First-principles data

When an ordered monolayer of the carboxylic acid C13H10O2 (R-COOH → RCOO* + ½ H2, R = biphenyl-4-yl) on bare Ta(110) substrate (4.35 molecules/nm², 2 per cell) is calculated with optB88-vdW on rev-vdW-DF2 geometries (remark: not checked against measurements; noisy by about 0.05 eV), the WF of the uncoated surface is 4.99 eV.